r²SCAN gives a Zn atom (bonded to 4 O; 2.85 Å from the defect) at an O vacancy holding two H (charge 0; as two H on metals; the missing O was bonded to 4 Zn; nearest metals Zn at 2.0 Å, Zn at 2.1 Å, Zn at 2.4 Å, Zn at 2.8 Å and Zn at 2.9 Å) in amorphous Ga-Zn-O with Ga:Zn = 1:5 (remark: not checked against measurements; a learned potential made the glass; includes a lasting rearrangement of the glass; with the core hole its sign may differ) an initial-state Zn 1s core-level shift (CLS) from the mean Zn binding energy in the defect-free film of 0.28 eV and a defect-induced initial-state shift in the Zn 1s binding energy of the same atom of 0.24 eV.
HSE06 gives the polar Pca2₁ phase of Hf0.5Zr0.5O2 with 12.5 cat.% Tm and compensating vacancies on 3.12% of O sites (at zero stress, single quasirandom Hf14Zr14Tm4O62 supercell without domain walls, tensor axes: 1 long axis, 3 along P (P = 0 in fluorite)) (remark: not checked against measurements) a d31 of 1.5 pm/V, a d32 of -2.9 pm/V, a d15 of 3.2 pm/V and a d24 of 8.8 pm/V.
PBEsol ΔSCF on r2SCAN+rVV10 geometries predicts that an N atom (in C5H9N2, which has no bond to the surface; bonded to 3 C; one of 2 alike) of reacted 1,3-dimethylimidazol-2-ylidene (turned into C5H9N2 (with H from the slab, with no bond to the surface)) on amorphous SiO2 (OSiMe3: 2.1 nm⁻², OH: 2.1 nm⁻²) (θ = 0.69 nm⁻²) (remark: its lab check passed, but had no case like this; one small patch, and a learned potential made the glass; the surface is metastable, as it has a lower form; other products may be lower) has a N 1s core ionization energy (relative to the vacuum level of the surface with no adsorbate, calibrated using one experimental peak) of 407.14 eV.
r²SCAN gives Ti_Si–Al_Si in 4H-SiC (4H polytype, charge -1, on the Si site with 4 C at 1.89 to 1.90 Å and the Si site with 4 C at 1.88 to 1.89 Å, atom: Ti with 4 C at 1.97 to 2.02 Å, part of the defect) a ground-state partial charge on titanium from Bader analysis of 1.76 e.
r2SCAN on PBEsol geometries predicts that Bi_W at a ⟨100⟩-type edge dislocation in W [Im-3m] (Burgers vector b = ⟨100⟩, ξ = ⟨011⟩, glide on (011), linear defect density of 1 per 8.9 Å) (remark: this method missed its lab check) has a segregation energy to the dislocation, sign chosen so that positive means attraction of 3.30 eV.
r²SCAN gives the Fe_C defect in Ti2CN [I41/amd] (chemically ordered alloy) (remark: not checked against measurements) a solution energy of Fe relative to bulk Fe and diamond of 5.91 eV.
r²SCAN gives an extra N atom in amorphous Ti35Al15N50 (mean over cells, most stable site half filled in equilibrium with ideal N2 gas) (remark: not checked against measurements; a learned potential made the glass) a log10 gas pressure (bar, 25 °C) of -66.3, a log10 gas pressure (bar, 100 °C) of -51.2 and a log10 gas pressure (bar, 400 °C) of -24.5.
LAK on r2SCAN geometries gives an O atom (bonded to 3 Ga; 2.72 Å from the defect) at an O vacancy (charge +2; the missing O was bonded to 3 Ga; nearest metals Ga at 2.0 Å, Ga at 2.2 Å, Ga at 2.6 Å, Ga at 3.1 Å and Ga at 3.4 Å) in amorphous Ga2O3 (remark: such values missed their lab check; a learned potential made the glass) a ¹⁷O QCC (C_Q) of 6.58 MHz.
HSE06 predicts that monoclinic (P21/c) HfO2 with Sc on 6.25% of cation sites and H on 3.12% of anion sites (0 GPa, Hf30Sc2O62H2 quasirandom supercell, single configuration) (remark: not checked against measurements) has a smallest pseudocubic lattice constant of 5.128 Å, an intermediate edge length of the pseudocubic cell of 5.164 Å and a maximum pseudocubic lattice parameter of 5.296 Å.
HSE06 gives Mn_Ga–Ca_Ga in alpha-GaN (charge -1, spin 2, about Cs symmetry, nucleus: Ga with 4 N at 1.91 to 1.97 Å, 3.22 Å from the atom with the most spin, mean of 2 alike) (remark: the isotropic part lacks core polarization) a ⁶⁹Ga isotropic hyperfine coupling of 24.6 MHz and an anisotropic part (A∥ − a_iso)/2 of the ⁶⁹Ga hyperfine interaction of 1.58 MHz.
r²SCAN gives an O atom (bonded to 1 In, 1 Ga and 2 Zn; 3.35 Å from the defect) at interstitial H (charge -1; as H on metal; nearest metals Zn at 1.7 Å, In at 2.0 Å, Ga at 3.0 Å, In at 3.3 Å and Zn at 3.4 Å) in amorphous In-Ga-Zn oxide (In:Ga:Zn = 3:2:1) (remark: such values missed their lab check; a learned potential made the glass; usually not the lowest form at this charge; includes a lasting rearrangement of the glass) a ¹⁷O QCC (C_Q) of -1.88 MHz and a quadrupolar asymmetry parameter η_Q of 0.40.
PBEsol (partly with r2SCAN force constants) + T-matrix and Boltzmann transport gives the Cr_Hf defect in monoclinic HfO2 (defect charge -1, spin moment 3 μ_B, concentration 1·10²⁰ cm⁻³, neglecting scattering by free electrons and holes) (remark: the same calculation in r2SCAN missed its lab check on dopants that give free carriers; the defect's scattering is probably a little low; leaves out scattering by the defect's spin or reorientation; the host's anharmonic force constants fit less well than usual) an average inverse relaxation time for phonon-defect scattering at 1.5 THz of 1.6 ns⁻¹, an average inverse relaxation time for phonon-defect scattering at 2 THz of 5.1 ns⁻¹, an average inverse relaxation time for phonon-defect scattering at 3 THz of 30 ns⁻¹, an average inverse relaxation time for phonon-defect scattering at 4 THz of 57 ns⁻¹, an average inverse relaxation time for phonon-defect scattering at 6 THz of 63 ns⁻¹ and an average inverse relaxation time for phonon-defect scattering at 8 THz of 110 ns⁻¹.
r2SCAN+rVV10 predicts that the reaction Cr(Me2amd)* + 2 F* → Cr vacancy + CrF2(Me2amd)(g) (Me2amd = N,N'-dimethylacetamidinate) at a top Cr atom (originally bonded to 5 F) on fivefold site on the (01-12) surface of CrF3 (periodic surface cell, 1.27 nm² in area) (remark: not checked against measurements; includes a rearrangement of the surface) has an E_des of the etch product of 7.54 eV.
HISS gives a Si dangling bond (backed by two O and one Si) near the interface of SiO2 on Si0.75Ge0.25(110) strained to Si (1.4 Å into the amorphous SiO2 from interface 1, total charge 0, reaction: Si-H + NH3 → Si-NH2 + H2) (remark: one path at one site in one model; an end point may not be fully relaxed; not checked against measurements) a ΔE of the final state (reference: passivated site alone at q = 0 and free NH3) of 0.38 eV.
ωB97M-V/C-PCM//B3LYP-D4 predicts that the cleavage of the Si–N bond in the silicon nitride model cluster Si(NHSiH3)2(NH2)-NHSiH3 by aqueous OH⁻ in the presence of N(CH3)4⁺ (3 additional explicit water molecules, 1 M preassociated etchant, associative pathway) (remark: this method missed its lab check; in ωB97M-V/SMD it lies below a neighboring minimum, so is no barrier from that side) has a Gibbs free energy of TS3 (Si-N bond cleavage) relative to the separated reactants at 25 °C of 42.1 kJ mol⁻¹.
HSE06 at r2SCAN's lattice gives N_O–Hf_Al in rhombohedral perovskite LaAlO3 (charge state +2, C1 symmetry) a nitrogen–oxygen bond distance in the defect center of 1.504 Å.